DFT results

Formula & Space group & Case & Method & Result \\
\hline
Ir5Si4 & P21/m & (010) surface & r2SCAN & work function 4.94 eV \\
CsV$_{4}$O$_{10}$ & C2/m & (001) slab & r2SCAN & surface energy 0.24 J/m² \\
Al$_{4}$GeSe$_{2}$ & R-3m & - & r2SCAN & net magnetic moment 0.00 μB per atom \\
La$_{11}$YRu$_{36}$Si$_{23}$C & Amm2 & - & r2SCAN & net magnetic moment 0.00 μB per atom \\
CdGe$_{52}$Te & F-43m & - & r²SCANh & volume 23.2 Å³ per atom \\
LiRuAl$_{2}$ & Fm-3m & - & PBEsol & density 5.04 g/cm³; energy above competing phases 47 meV/atom; states at Fermi level 0.38 per eV per atom \\
Lu8Ge3RuO20 & P1 & - & r2SCAN & bulk modulus 111 GPa \\
BaHfN$_{2}$ & P4/nmm & - & r²SCAN+rVV10 & shear modulus 45 GPa; Young's modulus 120 GPa \\
CuV2O5 & P-1 & - & r²SCAN+U & calculated least direct gap 0.94 eV \\
TiNb$_{2}$O$_{6}$ & P4$_{2}$/mnm & - & r2SCAN & volume 11.4 Å³ per atom \\
Fe$_{3}$Pd & P4/nmm & (001) slab, sites: 1 & RPA, on RPBE's structures & adsorption energy of H in the RPA -0.01 eV \\
BaHf$_{12}$C$_{3}$N$_{12}$ & C2/m & - & r²SCAN, for its lowest face & surface energy 0.65 J/m²; work function 1.21 eV \\